Computed values

According to band alignment in G0W0 (on r2SCAN's bands), IrN2(001) (P2_1/c) has an ionisation energy of the most stable surface (G₀W₀) of 5.60 eV and an EA (G0W0) of 4.64 eV. At the band alignment in G0W0 (on r2SCAN's bands) level, As4Se2S3(010) (C2/c) (remark: the crystal distorts in a learned potential) shows an ionisation energy of the most stable surface (G₀W₀) of 5.86 eV and an EA (G0W0) of 4.21 eV. According to band alignment in G0W0 (on r2SCAN's bands), RbClF(110) (P4/mmm) has an ionisation energy of the most stable surface (G₀W₀) of 7.87 eV and an EA (G0W0, most stable surface) of 1.44 eV. At the band alignment in G0W0 (on r2SCAN's bands) level, RaBe(AsO4)F(010) (Cc) shows an ionisation energy of the most stable surface (G₀W₀) of 9.45 eV and an EA (G0W0, most stable surface) of 1.65 eV. At the band alignment in G0W0 (on r2SCAN's bands) level, the (010) surface of CsTbZnSe3 (Cmcm) (remark: 4f levels left out) shows an ionisation energy of the most stable surface (G₀W₀) of 4.10 eV and an EA (G0W0) of 0.31 eV. According to band alignment in G0W0 (on r2SCAN's bands), BaSb2O6(0001) (P-31m) (remark: about 2.8 eV more on a face of like energy) has an ionisation energy of the most stable surface (G₀W₀) of 6.34 eV and an EA (G0W0, most stable surface) of 0.62 eV. At the G0W0 from r2SCAN, with the vacuum from r2SCAN level, the (01-2) surface of Sc4Ti3O12 (P-1) shows an ionisation energy of the most stable surface (G₀W₀) of 7.97 eV and an EA (G0W0, most stable surface) of 3.23 eV. According to band alignment in G0W0 (on r2SCAN's bands), Cd3BeTe4(110) (P-43m) has an ionisation energy of the most stable surface (G₀W₀) of 6.38 eV and an EA (G0W0) of 4.00 eV. At the band alignment in G0W0 (on r2SCAN's bands) level, the (112) surface of RbHCl2 (I4/mcm) (remark: about 0.4 eV more on a face of like energy) shows an ionisation energy of the most stable surface (G₀W₀) of 9.05 eV and an EA (G0W0) of 0.36 eV. At the band alignment in G0W0 (on r2SCAN's bands) level, HfTeSe4(010) (Cmc2_1) shows an ionisation energy of the most stable surface (G₀W₀) of 5.57 eV and an EA (G0W0) of 4.78 eV. At the band alignment in G0W0 (on r2SCAN's bands) level, the (001) surface of scheelite-type SrMoO4 (I41/a) shows an ionisation energy of the most stable surface (G₀W₀) of 8.65 eV and an EA (G0W0) of 2.47 eV. At the band alignment in G0W0 (on r2SCAN's bands) level, K2HoF5(101) (Pnma) (remark: 4f levels left out) shows an ionisation energy of the most stable surface (G₀W₀) of 10.29 eV and an EA (G0W0, most stable surface) of -1.33 eV. At the band alignment in G0W0 (on r2SCAN's bands) level, PbSb2O6-type SrSb2O6(0001) (remark: about 2.6 eV more on a face of like energy) shows an ionisation energy of the most stable surface (G₀W₀) of 6.71 eV and an EA (G0W0) of 0.98 eV. At the band alignment in G0W0 (on r2SCAN's bands) level, the (010) surface of BaSiN2 (Cmce) shows an ionisation energy of the most stable surface (G₀W₀) of 2.71 eV and an EA (G0W0, most stable surface) of -1.91 eV. At the G0W0 from r2SCAN, with the vacuum from r2SCAN level, pseudobrookite-type Sc2TiO5(110) shows an ionisation energy of the most stable surface (G₀W₀) of 7.72 eV and an EA (G0W0, most stable surface) of 2.32 eV. As measured, GaTe (C2/m) has an ionisation energy of 4.95 eV. At the band alignment in G0W0 (on r2SCAN's bands) level, alpha-GaTe(20-1) shows an ionisation energy of the most stable surface (G₀W₀) of 5.61 eV and an EA (G0W0) of 3.68 eV.